{"compound": "zinc-blende GeSi", "space_group": "F-43m", "system": "interstitial Ni, ordered model, neutral", "method": "DFT-PBEsol", "shortest Ni–Si distance around Ni (×3) [Å]": 2.31, "shortest Ni–Ge distance around Ni (×3) [Å]": 2.46, "d(Ni–Si) for the 4th nearest Si atom [Å]": 3.17}